DFT results

| formula | system | theory | remark | result |
|---|---|---|---|---|
| the reaction Mo((CH3)3CN)2(NH2)* → Mo((CH3)3CN)2* + NH2* on Mo/N-terminated β-Mo2N(001) | - | rev-vdW-DF2 | this method puts whole depositions too far uphill; the program warned about an electronic state | ΔE of reaction with adsorbates at infinite separation -0.19 eV |
| F atom transfer from adsorbed SiFI₃ to the Si-terminated Mo₅Si₃(110) surface, leaving SiI₃* | - | optB88-vdW//rev-vdW-DF2 | not checked against measurements | ΔE of reaction with adsorbates at infinite separation -1.04 eV |
| Rh(CH₃C(O)CHC(CH₂)O)(acac)2(ads) → Rh(acac)2(ads) + CH₃C(O)CHC(CH₂)O(ads) on Rh(100) | acac: acetylacetonate | r2SCAN+rVV10//rev-vdW-DF2 | this method puts whole depositions too far uphill | ΔE of reaction with adsorbates at infinite separation -0.36 eV |
| the reaction Al(N(CH3)2)2(dmap)* → Al(N(CH3)2)2* + dmap* on Al/Cu-terminated η2-CuAl(001) (axes b < c < a) | dmap: 1-dimethylamino-2-propoxide | optB88-vdW//rev-vdW-DF2 | this method puts whole depositions too far uphill | ΔE of reaction with adsorbates at infinite separation 0.02 eV |
| CH₃CH₂CH₂CH(ads) → CH₃CH₂CH₂C(ads) + H(ads) on the Pt(111) surface | - | r2SCAN+rVV10//rev-vdW-DF2 | not checked against measurements | ΔE of reaction with adsorbates at infinite separation -0.94 eV |
| I atom transfer from adsorbed Al(CH₂CHCH₂)I₂ to the Al-terminated NiAl(100) surface, leaving Al(CH₂CHCH₂)I* | - | rev-vdW-DF2 | this method puts whole depositions too far uphill | ΔE of reaction with adsorbates at infinite separation -0.16 eV |
| amorphous Si₃N₄ with NH₂ and NH surface densities of 4.3 and 4.3 nm⁻² | etch step (*N)2SiF2 + HCl(g) → (*N)SiClF2 + *NH (HCl breaking the Si-N back bond; once the site has reacted with 1 HF), at the Si that starts bonded to F at 1.59, F at 1.60, N at 1.71 and N at 1.73 Å, whose 1.71 Å bond breaks, 1.16 nm² cell | HSE06-D3(BJ)//r2SCAN+rVV10 | not checked against measurements; its edge-sharing tetrahedra may be unusually reactive; one patch of a glass that a learned potential made; one site of one small amorphous model; the surface is metastable, as it has a lower form | energy of the product state with respect to the non-interacting reactants -0.35 eV |
| mono-I-terminated Si(100)-(2×1) (one I bonded to each dimer atom) | etch step (*Si)2(*SiI)SiI + Cl(g) → (*Si)2SiICl + *SiI• (Cl• breaking the Si-Si dimer bond), 1.18 nm² cell | r2SCAN+rVV10 | not checked against measurements; includes the strain of a crowded layer; other bonds change too; the product isn't quite the equation's; without the halogen atom's spin-orbit coupling | ΔE_rxn (separated reactants → product, most favourable site found) -0.67 eV |
| SiCl₃I(a) → SiCl₃(a) + I(a) on CoSi₂(110)-Co/Si | - | rev-vdW-DF2 | not checked against measurements | ΔE of reaction with adsorbates at infinite separation -1.26 eV |
| a-Zn₂SiO₄ | reaction Si-O + HCl → Si-Cl + H-O of one molecule with one Si-O bond, at one 1.61 Å bond picked for a low transition state, with the attacked Si bonded to 4 O, and the leaving O to 1 Si and 2 Zn at angles of 100° and 163° to the bond | r2SCAN+rVV10 | this method missed its lab check on reaction energies; a learned potential made the glass; other bonds change too; the search is unsure in glasses with a metal; the molecule splits at another bond first | net reaction energy E_rxn (reference: molecule in vacuum and empty glass matrix, negative values favorable) 0.66 eV |
| dissociation of adsorbed Si₂H₆ into 2 adsorbed SiH₃ on Ir(111) at an acac precoverage of 3.1 nm⁻² | 1.61 nm² cell, acac: acetylacetonate | optB88-vdW//rev-vdW-DF2 | not checked against measurements; it may split as it lands; a bond is so stretched that an adsorbate may be little more than its pieces; the layer rearranges into a higher form than its reference, and a lower one may exist; the layer has a lower arrangement that the search missed; the search may have missed a lower arrangement of the layer | ΔE of reaction with adsorbates at infinite separation -2.30 eV |
| the reaction CH3N* → CH2N* + H* on Sc/Si-terminated ScSi(010) (axes c < a < b) | - | r2SCAN+rVV10//rev-vdW-DF2 | not checked against measurements | ΔE of reaction with adsorbates at infinite separation -0.01 eV |
| reaction Hf(N(CH3)2)2(Cp)* → Hf(N(CH3)2)2* + (Cp)* on Si-terminated HfSi(210) (axes b < c < a) | - | RPBE//rev-vdW-DF2 | this method puts whole depositions too far uphill | ΔE of reaction with adsorbates at infinite separation 0.62 eV |
| reaction Cu(vtms)* → Cu* + vtms* on Cu(111) | vtms: vinyltrimethylsilane, SiC5H12 | r2SCAN+rVV10//rev-vdW-DF2 | this method puts whole depositions too far uphill | ΔE of reaction with adsorbates at infinite separation 0.72 eV |
| Cl-terminated Si₀.₅Ge₀.₅(100)-(2×1) with one Cl per dimer atom | etch step (*Si)SiCl3 → *SiCl + SiCl2(g) (SiCl2 leaving; once the site has reacted with 2 HCl), at the Si that starts bonded to Cl at 2.04, Cl at 2.04, Cl at 2.04 and Si at 2.38 Å, whose 2.04 Å bond breaks, whose 2.38 Å bond breaks, 1.22 nm² cell | rev-vdW-DF2//r2SCAN+rVV10 | r2SCAN+rVV10 missed its lab check on desorption; includes the strain of a crowded layer; may include the relief of strain in an etched pit; one random arrangement of the alloy | reaction energy ΔE with the products at infinite separation 1.34 eV; desorption energy of the gas-phase product 0.35 eV |
| the reaction Ti(C6H6)2* → Ti(C6H6)* + C6H6* on Si/Ti-terminated C54-TiSi2(131) (axes a < b < c) | - | RPBE//rev-vdW-DF2 | this method puts whole depositions too far uphill | ΔE of reaction with adsorbates at infinite separation -1.34 eV |
| elementary step SiHCl₃* → SiHCl₂* + Cl* on NiSi(111) (Ni/Si termination) precovered with 1.9 cyclopentadienyl (Cp) per nm² | 1.54 nm² cell | RPBE//rev-vdW-DF2 | not checked against measurements | ΔE of reaction with adsorbates at infinite separation -1.25 eV |
| a-La₂Si₂O₇ | reaction La-O + H2S → La-SH + H-O of one molecule with one La-O bond, at one 2.41 Å bond picked for a low transition state, with the attacked La bonded to 7 O, and the leaving O to 1 Si and 2 La at angles of 97° and 121° to the bond | PBE0-D3(BJ) on r2SCAN+rVV10 geometries | the same calculation in r2SCAN+rVV10 missed its lab check on reaction energies; a learned potential made the glass; other bonds change too; the search is unsure in glasses with a metal; the attacked bond doesn't fully break | net reaction energy E_rxn (reference: molecule in vacuum and empty glass matrix, negative values favorable) -0.88 eV |
| reaction Ru(acac)(CO)2* → Ru(acac)(CO)* + CO* on Al/Ru-terminated RuAl(110) | acac: acetylacetonate | rev-vdW-DF2 | this method puts whole depositions too far uphill | ΔE of reaction with adsorbates at infinite separation -0.36 eV |
| reaction SiBr* → Br* + Si* on Si-terminated ZrSi2(021) (axes c < a < b) | - | optB88-vdW//rev-vdW-DF2 | not checked against measurements | ΔE of reaction with adsorbates at infinite separation -0.50 eV |
| reaction cyclo[C(CH₂CH₃)CH₂CH₂CH₂CH₂]* → cyclo[C(CH₂CH₃)CH₂CH₂CH₂CH]* + H* on Al-terminated Ni₂Al₃(10-11) | - | RPBE//rev-vdW-DF2 | not checked against measurements | ΔE of reaction with adsorbates at infinite separation -0.24 eV |
| surface reaction SiH₃CH₃* → CH₃* + SiH₃* on tetragonal MoSi₂(110) (Mo/Si termination) | - | rev-vdW-DF2 | not checked against measurements | ΔE of reaction with adsorbates at infinite separation 0.50 eV |
| the reaction Si3H8* → SiH3SiH2SiH2* + H* on Co/Si-terminated CoSi(100) precovered with 3.2 Me-amd per nm² | 1.56 nm² cell, Me-amd: N,N'-dimethylacetamidinate | optB88-vdW//rev-vdW-DF2 | not checked against measurements; it may split as it lands; the layer rearranges into a lower form than its reference; the layer has a lower arrangement that the search missed | ΔE of reaction with adsorbates at infinite separation -0.35 eV |
| bare Co(0001) | reaction AlHMe2 → AlMe2* + H* (dissociative adsorption), 0.84 nm² cell | rev-vdW-DF2//r2SCAN+rVV10 | not checked against measurements | overall reaction energy, from the separated reactants to the product -2.23 eV; reaction energy ΔE, separated reactants → product, at the most favorable site found -2.22 eV |